Calculated properties

When Ca2PdIn (P4/mmm) is calculated with PET-OMat-S (machine-learned potential) (remark: doubtful: it relaxed to a cell whose proportions differ from the given one's by over 8%), the lowest zone-center optical phonon frequency (negative if imaginary) is 50.91 1/cm.

We ran HSE06 on a (110)-oriented surface of α-Rb2Te (Pnma) (9.4 Å thick film) and found that its mean nearest-neighbor separation is 3.563 Å, its z_max − z_min of the slab's atomic positions is 8.287 Å and its closest atom–atom distance is 3.497 Å.

When a (110)-oriented surface of NbAlC (P4/nmm) (8.9 Å thick film) is calculated with r²SCAN, the mean nearest-neighbor separation is 2.070 Å, the z_max − z_min of the slab's atomic positions is 6.908 Å and the closest atom–atom distance is 2.010 Å.

We ran r2SCAN+D3(BJ) on TiVSn2Se8 (P1) and found that its density of states within about 0.4 eV of the Fermi energy is 0.331 states/eV per atom, its spin polarization around the Fermi energy is 31.04 % and its maximum spin magnetic moment on a single atom is 1.236 μB.

We ran PBEsol on a (101)-oriented surface of Sr2Cu (I4/mcm) (7.7 Å thick film) and found that its surface energy per unit area is 0.44 J/m².

When In substituting for Sb in Zr6RhSb2 (P31m) (1 in 6) is calculated with PBEsol, the substitution energy E_sub is 1.54 eV.

We ran r2SCAN+D3(BJ) on In_{Si} in V2Si2O7 (C2/m) (sublattice concentration 1/6) and found that its total magnetization of the cell is 11 μB and its maximum spin magnetic moment on a single atom is 1.589 μB.

When Ti2Mo3Si3 (C2/c) is calculated with r2SCAN+rVV10, the density of states within about 0.4 eV of the Fermi energy is 0.585 states/eV per atom.

When Y3Cu9ZnGa5 (C2/c) (far configuration) is calculated with BEEF-vdW, the density of states within about 0.4 eV of the Fermi energy is 0.494 states/eV per atom.

We ran r2SCAN+SOC on a (110)-oriented surface of Au5Ga2Ge2 (C2/m) (10.5 Å thick film) (remark: doubtful: it includes the strain energy of another functional's geometry) and found that its surface energy per unit area is 0.62 J/m².

We ran r²SCAN on Sr8TeSe3H8 (C2/m) and found that its E_f is -1.27 eV atom⁻¹.

When the (100) surface of NbNiGe (Pnma) (6.2 Å film) is calculated with PBEsol+DMFT, the largest lasting magnetic moment of any d shell in the paramagnetic regime is 0.344 μB, the largest instantaneous d-shell moment m_inst is 1.819 μB and the QP mass enhancement is 1.266.

When a neutral Se-on-Te antisite (next to 2 Mo and 1 W) in a sheet of WMo2Se3Te3 (27-atom cell, from the pure elements) is calculated with r2SCAN+rVV10 (remark: doubtful: it includes the strain energy of another functional's geometry), the energy of formation is -0.81 eV.

When Cd_{Al} (site 1 of 5) in ordered W0.5Mo0.5Al5 (P312) (sublattice concentration 1/30) is calculated with PBEsol, the density of states within about 0.4 eV of the Fermi energy is 0.226 states/eV per atom.

We ran PBEsol+SOC on a (100)-oriented surface of NpCu2Ge2 (I4/mmm) (4.0 Å thick film) and found that its density of states within about 0.2 eV of the Fermi energy is 1.369 states/eV per atom, its maximum spin magnetic moment on a single atom is 3.550 μB and its magnitude of the largest atomic orbital magnetic moment is 3.788 μB.

When a thin film exposing the (100) face of V3Rh7 (approximately 13 Å thick, {110} in cubic notation, with platinum replacing the outermost rhodium) is calculated with HSE06, the calculated bandgap is 0.00 eV.